vdW-DF2 predicts that the (001) surface plane of InNaSi₂O₆ pyroxene (7.7 Å thin film) has an IP of 5.8 eV.
r²SCAN+rVV10 predicts that a sheet of CaOBr has an IP of 7.8 eV.
HISS predicts that the (100) surface plane of ordered In₀.₄Al₀.₆Sb (No. 119) (8.9 Å thin film) has an IP of 5.3 eV.
HSE12 gives the (100) surface plane of stannite-type HgCu₂GeS₄ (10.9 Å thin film) an IP of 6.6 eV.
LDA predicts that a sheet of SnZrSe₄ (No. 11) (2 ML) has an IP of 6.0 eV.
HISS predicts that the (010) surface of ScAgSnS3 (Cmcm) (6.8 Å film) has an IP of 6.0 eV.
rMS-RPBEl gives a (010) film of SnPbCa₂O₆ (around 12 Å in thickness, indices relative to the ordered structure's axes) an IP of 6.0 eV.
LDA predicts that the (100) surface plane of TeSe₅ (No. 5) (21.1 Å thin film) has an IP of 5.6 eV.
r²SCAN+rVV10 predicts that the (001) surface plane of ScSe₂ (No. 12) (10.4 Å thin film) has an IP of 5.5 eV.
r²SCAN+D3(BJ)-ATM predicts that the (100) surface plane of TaFr₂OCl₅ (No. 107) (14.2 Å thin film) has an IP of 7.0 eV.
LDA gives a sheet of ordered WSe₁.₅Te₀.₅ (No. 6) (thickness 1 layer) (remark: doubtful) an IP of 5.4 eV.
HSE06 predicts that the (100) surface plane of Pb₂CsF₅ (No. 139) (7.1 Å thin film) (remark: doubtful: the cell's symmetry or starting geometry may have kept it from a lower structure) has an IP of 5.2 eV.
HSE06 gives the (100) surface plane of CdBeSe₂ (No. 33) (16.8 Å thin film) an IP of 6.4 eV.
HSE06 gives the (010) surface plane of Mg₂BN₂Br (No. 15) (9.9 Å thin film) an IP of 6.0 eV.
r2SCAN predicts that the (110) surface plane of Ti₃Pb₂O₈ (No. 12) (10.6 Å thin film) has an IP of 5.7 eV.
vdW-DF-cx gives a (100) film of SnPb₂S₃ (slab thickness ca. 8 Å, Miller indices {110} in the underlying cubic lattice, Zn substitution at the outermost Pb positions) an IP of 4.9 eV.
PBEsol predicts that the (101̄0) surface plane of 4H-SiC (8.0 Å film with H-terminated surfaces) has an IP of 5.0 eV.
MS-B86bl predicts that the (010) surface plane of AgGeSiP₃ (No. 8) (7.5 Å thin film) has an IP of 5.2 eV.
MS-PBEl predicts that the (100) surface plane of RbClF (No. 139) (7.9 Å thin film) has an IP of 5.2 eV.
HSE06 gives a sheet of ZrHf₄S₈Te₂ an IP of 5.5 eV.
BEEF-vdW gives the (11-20) surface of Ba2AuN (R3m) (4.0 Å film) an IP of 3.0 eV.
r2SCAN predicts that the (010) surface plane of PbN₃Br (No. 62) (8.4 Å thin film) has an IP of 6.3 eV.
r2SCAN gives the (112̄0) surface plane of ordered GaP₀.₅Sb₀.₅ (No. 156) (6.1 Å thin film) an IP of 5.3 eV.
HISS predicts that a V_Cl⁰ center (4-fold site) in a sheet of ZnLiCl₃ (40 atoms per supercell) (remark: doubtful) has an IP of 5.6 eV.
r2SCAN gives the (010) surface plane of Si (No. 11) (5.8 Å film with H-terminated surfaces) an IP of 5.5 eV.
HSE12 predicts that a sheet of BiSF (No. 156) (3 ML) (remark: doubtful) has an IP of 7.8 eV.
rev-vdW-DF2+U gives the (110) surface plane of ZnBeS₂ (No. 31) (9.7 Å thin film) an IP of 5.7 eV.
rVV10 predicts that a sheet of AlGaSeS (No. 156) (2 ML) (remark: doubtful) has an IP of 5.2 eV.
optB88-vdW predicts that a sheet of PtSn₂S₆ (No. 12) (2 ML) has an IP of 6.4 eV.
r2SCAN predicts that the (112̄0) surface plane of Zn₄HgS₃Te₂ (No. 160) (4.1 Å thin film) has an IP of 5.9 eV.
HSE06 gives the (100) surface of K2HgGeSe4 (I-42m) (11.9 Å film) an IP of 6.0 eV.
HSE06 gives the (112̄0) surface plane of ordered Mg₀.₅Hg₀.₅Te (No. 156) (4.6 Å thin film) an IP of 6.1 eV.